compound	case	method	remark	result
bare Mo(110)	reaction Ta(NMe2)5 → TaC8H24N4* + C2H6N* (Ta(NMe2)5 = pentakis(dimethylamido)tantalum), 1.12 nm² cell, gas at 10 Pa	transition-state theory on optB88-vdW//r²SCAN+rVV10	r2SCAN+rVV10 missed its lab check on sticking probabilities; the adsorbed molecule has a nearly broken bond; the saddle may be that of another motion; with estimated vibrations	log10 of the site-normalized net reaction rate in s⁻¹ at 150 °C, with competing channels neglected 3.2; log10 of the site-normalized net reaction rate in s⁻¹ at 250 °C, with competing channels neglected 4.0; log10 of the site-normalized net reaction rate in s⁻¹ at 350 °C, with competing channels neglected 4.0; log10 of the site-normalized net reaction rate in s⁻¹ at 450 °C, with competing channels neglected 3.6
an O vacancy in amorphous In-Ga-Zn oxide (In:Ga:Zn = 4:1:1)	174-atom sample no. 2, Fermi level at the conduction band minimum, against ½O2	HISS	a learned potential made the glass; not checked against measurements; corrected for the glass's own relaxation	E_form,min + E_mig (long-range), charge +2 4.29 eV
Mg–Ru pair (neutral atoms, isolated)	zero of energy at infinitely separated atoms, lowest electronic state obtained	scalar-relativistic PBE0	not checked against measurements	E_int at R = 1.1 Å 57.92 eV; E_int at R = 1.2 Å 37.15 eV; E_int at R = 1.3 Å 24.30 eV; E_int at R = 1.4 Å 15.93 eV; E_int at R = 1.5 Å 10.27 eV; E_int at R = 1.6 Å 6.566 eV
dehydrated a-SiO2 (strained, exposed Si sites, 1.4 free OH nm⁻²)	C atom (in C5HF6O2; bonded to 3 F and C; C-F 1.33 to 1.35 Å, C-C 1.55 Å) of reacted hexafluoroacetylacetone (enol) (split into C5HF6O2 (on Si) and H (on O)), surface coverage 0.69 nm⁻²	r²SCAN+rVV10	one small patch, and a learned potential made the glass; the surface is metastable, as it has a lower form; other products may be lower	height above the topmost non-hydrogen atom of the adsorbate-free surface 2.1 angstrom